Simulation summary

LAK with a full core hole on r2SCAN geometries predicts that an O atom (neighbours Ga at 1.86 Å (which has 4 O), In at 2.13 Å (4 O), In at 2.19 Å (5 O); 1.49 Å from the defect) at an O vacancy (charge +2; the missing O was bonded to 2 In and 1 Ga; nearest metals Ga at 1.8 Å, In at 2.4 Å, In at 2.6 Å, Zn at 3.2 Å and In at 3.5 Å) in non-crystalline In–Ga–Zn oxide with [In]:[Ga]:[Zn] = 5:1:6 (remark: such values missed their lab check; a learned potential made the glass) has a shift in the O K-edge absorption threshold with respect to the same atom without the defect of 0.32 eV and a shift in the center of gravity of the O K-edge absorption relative to the same atom without the defect of -0.32 eV.

rev-vdW-DF2 with HSE06 band edges predicts that a Si-on-Sb substitution (Si(Sb)) in ordered Ga₀.₅Al₀.₅Sb (P4̄m2, no. 115) (ordered alloy, chemical potentials referenced to the elemental phases) (remark: not checked against measurements) has a defect formation energy with E_F halfway between the VBM and CBM of 0.50 eV and a most stable charge state with the Fermi level at midgap of -1 e.

r2SCAN on PBEsol geometries predicts that amorphous Ta45Si30C25 (melt-quenched) (remark: some light atoms bonded to each other; a learned potential made the glass) has a rough relative contribution of tantalum to the PDOS at the Fermi level of 85 %, a rough relative contribution of silicon to the PDOS at the Fermi level of 8 % and a rough relative contribution of carbon to the PDOS at the Fermi level of 6 %.

PBEsol on r2SCAN geometries gives interstitial Ga in amorphous Ru₄₆W₂₈N₂₆ (inserted into the largest voids, then relaxed, average over sites) (remark: the same calculation in r2SCAN missed its lab check; a learned potential made the glass; the glass settled further at some sites; single hops understate the barrier to diffusion) a lowest barrier for a single hop of 1.41 eV.

RPBE//r2SCAN+rVV10 predicts that the reaction Sn(OCH3)3* + F* → Sn vacancy + SnF(OCH3)3(g) at a top Sn atom (originally bonded to 6 F) on SnF₄(001) surface (surface area of 1.65 nm² per cell) (remark: not checked against measurements) has an energy cost of releasing the etch product from the surface into the gas phase of 1.29 eV.

DD-PBE0 on HSE06 geometries gives Rh on Si's site in 3C-SiC (F-43m) (3C polytype, charge 0, spin 1/2, about C3v symmetry, nucleus: Rh with 4 C at 1.99 to 2.03 Å, part of the defect and with the most spin) (remark: transition-metal guests' couplings missed their lab check; the orbital term is left out, and may be large) an isotropic ¹⁰³Rh hyperfine coupling a of 13.7 MHz and an anisotropic ¹⁰³Rh hyperfine constant b (A∥ = a + 2b) of -18.9 MHz.

r2SCAN with HSE06 band edges predicts that a Ni interstitial (Niᵢ) in Al₂MgO₄ spinel (remark: a lower state may be missing; less sure for a partly filled d or f shell; the host's gap may be too narrow) has a (+2/+1) defect level above the top of the valence band of 4.08 eV, a (+2/+1) defect level below the bottom of the conduction band of 3.11 eV, a (+1/0) defect level above the top of the valence band of 4.93 eV and a (+1/0) defect level below the bottom of the conduction band of 2.25 eV.

r2SCAN+rVV10//rev-vdW-DF2 gives the elementary step Al(CH₃)₂Cl* → Al(CH₃)Cl* + CH₃* over the Al/Sc termination of Al₃Sc(111) after deposition of 16.4 Al atoms per nm² (in-plane cell area 1.16 nm²) (remark: the same calculation in rev-vdW-DF2 missed its lab check on clean surfaces' barriers; the saddle has no imaginary mode on a rigid slab; the surface itself rearranges) a TS energy vs. gas-phase reactant of -1.08 eV.

CCSD(T)//ωB97X-D3(BJ) gives gaseous BCl2(NHtBu) (name: (tert-butylamino)dichloroborane) a vertical ionization energy of 9.93 eV.

one-shot HSE06 on r2SCAN+rVV10 orbitals and geometries predicts that a free-standing (100) film of 6 cation layers cut from polar orthorhombic (Pca21) HfO2 (polar axis c, 1×2 cell, bare, doped with 1 Zr for Hf per 51 Å² cell, dopants in the middle layers) (remark: not checked against measurements) has a solution energy (taking up monoclinic ZrO2 and giving off monoclinic HfO2) of -0.023 eV per Zr.

HSE06 gives a Si atom (bonded to 1 O at 1.68 Å and 2 Si at 2.41 Å; 2.2 Å from the defect's centre; 0.2 Å into the Si from the interface) at an O vacancy with added 2 H (charge +2; 1.4 Å into the amorphous HfO2 from the interface) in a stack of HfO2 on Si(001) (remark: one small model of the interface; the passivant doesn't stay bonded at the defect) a ground-state IAO charge of Si of 0.56 e.

HSE06+D3(BJ) gives a Se vacancy with one H atom added, near the a-Al₂O₃/ML-WSe₂ interface (distance to interface 1 = 1.6 Å, in 1L-WSe₂) (remark: one site in one model; the passivant doesn't stay bonded at the defect; the defect moves or rebonds away from this site; its depth differs with its charge) a net spin moment of the cell at charge 0 of 1 μ_B, a shortest bond length of the H atom, to O, charge state 0 of 0.960 angstrom, an IAO charge of the H atom, charge state 0 of 0.42 e and a Hirshfeld spin moment of the W atom carrying the most spin, charge state 0 of 0.54 μ_B.

DD-PBE0 on HSE06 geometries predicts that Mg on C's site next to Si on C's site in C (Fd-3m) (charge -1, spin 1/2, about Cs symmetry, nucleus: C with 4 C at 1.55 to 1.58 Å, 2.56 Å from the atom with the most spin, mean of 2 alike) has an isotropic HFCC for ¹³C of 17.1 MHz, a dipolar ¹³C hyperfine coupling constant T (A∥ = a_iso + 2T) of 1.49 MHz and an atomic spin population (Voronoi partitioning) of 0.012 electrons.

r²SCAN predicts that the Sc–Cu complex (Sc(Hf)–Cuᵢ) in monoclinic HfO₂ (net charge +2 e) (remark: such values missed their lab check) has an initial-state O 1s core-level binding energy shift relative to the pristine crystal for an atom 3.0 Å from the defect center of 0.34 eV, an initial-state O 1s core-level binding energy shift relative to the pristine crystal for an atom 3.2 Å from the defect center of 0.27 eV, an initial-state O 1s core-level binding energy shift relative to the pristine crystal for an atom 3.6 Å from the defect center of 0.51 eV, an initial-state O 1s core-level binding energy shift relative to the pristine crystal for an atom 4.1 Å from the defect center of 0.51 eV and an initial-state O 1s core-level binding energy shift relative to the pristine crystal for an atom 5.4 Å from the defect center of 0.60 eV.

DD-RSH-CAM predicts that a Fe-on-Ga substitution (Fe(Ga)) in ordered Ga₀.₂₅Al₀.₇₅P (P4̄3m, no. 215) (ordered phase of the alloy) has a Fe–P nearest-neighbour bond length for charge 0 of 2.40 angstrom, a displacement of Fe from the lattice site in charge state 0 of 0.00 angstrom, a Fe–P nearest-neighbour bond length for charge -1 of 2.44 angstrom and a displacement of Fe from the lattice site in charge state -1 of 0.00 angstrom.

RPBE//rev-vdW-DF2 predicts that the elementary step *SiIOH → *SiOH + *I on tetragonal-phase MoSi₂(110) with mixed Mo/Si termination (remark: not checked against measurements) has a reaction energy relative to isolated adsorbed species, without coadsorbate interactions of -0.25 eV.